Computed values

With DSH, we obtain for Cl2PSbSr4 (P2/m, no. 10) a calculated E_gap of 1.97 eV.
With r²SCAN, we obtain for a sheet of ZrSnSe4 a calculated E_gap of 0.00 eV.
With PBEsol+DMFT, we obtain for Cr3Al4 (I4/mmm) a calculated E_gap of 0.00 eV.
Calculations on the (010) surface of La2PtCuGe4 (Amm2) (6.5 Å film) with N12 yield a calculated E_gap of 0.00 eV.
With DFT-LDA, we obtain for a film with its surfaces parallel to the (11-20) planes of Au2InSn (ca. 8 Å thick, in the ordered crystal's own setting, outermost In sites occupied by Bi) a calculated E_gap of 0.00 eV.
Calculations on the (010) surface of Ti2Ni2GeSi (Pmc21) (7.0 Å film) with GGA-PBEsol yield a calculated E_gap of 0.00 eV.
With HISS, we obtain for LiNaO2Zn (C2/m, no. 12) a calculated E_gap of 4.27 eV.
Calculations on an AlC4TiV2(0 1 0) slab (C2/m, no. 12) (4.4 Å slab) with HSEsol yield a calculated E_gap of 0.00 eV.
With r²SCAN, we obtain for an Al3Cu2(11-20) slab (P-3m1, no. 164) (8.2 Å slab) a calculated E_gap of 0.00 eV.
Calculations on BCo6Sn2 (Fm-3m, no. 225) with r²SCAN yield a calculated E_gap of 0.00 eV.
With HSE, we obtain for In2N4ScY (P4mm, no. 99) a calculated E_gap of 1.61 eV.
With HSE, we obtain for a Cs2Sb(1 0 0) slab (Pnma, no. 62) (16.0 Å slab) a calculated E_gap of 0.32 eV.
Calculations on molybdenum digermanide (P6_222, no. 180) with DFT-LDA yield a calculated E_gap of 0.00 eV. Experiment gives MoGe2 (phase not stated) a band gap of 0 eV (metallic, no gap).
With HSE, we obtain for the (100) surface of Tl2ZnF4 (I4/mmm) (6.2 Å film) a calculated E_gap of 3.97 eV.
With HSE, we obtain for a CrV5W2(1 0 0) slab (I4/mmm, no. 139) (4.2 Å slab) a calculated E_gap of 0.00 eV.
Calculations on a Bi2Pd(1 1 0) slab (Fm-3m, no. 225) (9.5 Å slab) with DFT-LDA yield a calculated E_gap of 0.00 eV. As measured, bulk Bi2Pd (α, C2/m) has a band gap of 0 eV (a metal, no gap).